DFT results

According to r2SCAN ΔSCF on r2SCAN+rVV10 geometries, a Hf atom (bonded to 3 N and 5 C, and to 2 O of the surface) of intact adsorbed HfCp(NMe2)3 on bare monoclinic-phase HfO2 (-111) substrate (adsorbate coverage of 0.76 per nm²) (remark: its lab check passed, but had no case like this; less sure for a transition metal in a compound) has a Hf 4f7/2 chemical shift referenced to the substrate's own Hf 4f7/2 line of -0.40 eV, an initial-state contribution to the substrate-referenced hafnium 4f7/2 binding-energy shift of -0.17 eV and a core-hole screening contribution to the Hf 4f7/2 BE shift relative to the substrate signal of -0.23 eV.
According to PBEsol ΔSCF on r2SCAN+rVV10 geometries, a Hf atom (in Br2H2HfN; bonded to N and 2 Br, and to 2 O of the surface) of the adsorbed product of the step O-HfBr3* + NH3 → O-HfBr2(NH2)* + HBr (earlier: HfBr4 binds at O-H and loses Br as HBr) on hydroxylated α-cristobalite SiO2(101) (single silanols, 4.9 OH/nm²) (adsorbate coverage of 0.61 per nm²) (remark: not checked against measurements; the product may have lower forms; less sure for a transition metal in a compound) has a Hf 4f7/2 binding energy shift relative to Hf bonded to 4 Br in gas-phase HfBr4 of -0.98 eV.
At the r2SCAN ΔSCF on r2SCAN+rVV10 geometries level, a Hf atom (bonded to 4 I, and to 2 Si of the surface) of intact adsorbed HfI4 on p(2×2) asymmetric-dimer reconstruction of clean Si(100) (adsorbate coverage of 0.85 per nm²) (remark: not checked against measurements; less sure, as electrons probably drifted into a level that the hole pulls down; less sure for a transition metal in a compound) shows a Hf 4f7/2 binding energy shift relative to Hf bonded to 4 I in gas-phase HfI4 of -2.34 eV and a Hf 4f7/2 core-level shift minus its initial-state part, relative to Hf bonded to 4 I in gas-phase HfI4 of -1.96 eV.
At the PBEsol ΔSCF on r2SCAN+rVV10 geometries level, a Hf atom (bonded to 4 N, and to 3 Co of the surface) of intact adsorbed Hf(NEtMe)4 on clean CoSi2(111) with the surface stacking sequence Si/Co/Si (adsorbate coverage of 0.91 per nm²) (remark: not checked against measurements; less sure for a transition metal in a compound) shows a core-level Hf 4f7/2 binding-energy shift (relative to Hf bonded to 4 N in gaseous Hf(NEtMe)4, after adding the adsorbate-free surface's work function) of 0.99 eV.
At the PBEsol ΔSCF on r2SCAN+rVV10 geometries level, a Hf atom (in Br3Hf; bonded to 3 Br, and to 4 N of the surface) of the adsorbed product of the step N-H* + HfBr4 → N-HfBr3* + HBr on (0001) surface of β-Si3N4 with NH2 and NH coverages of 6.0 and 6.0 nm⁻² (adsorbate coverage of 0.67 per nm²) (remark: not checked against measurements; the product may have lower forms; less sure, as electrons probably drifted into a level that the hole pulls down; less sure for a transition metal in a compound) shows a Hf 4f7/2 binding energy shift relative to Hf bonded to 4 Br in gas-phase HfBr4 of -3.63 eV.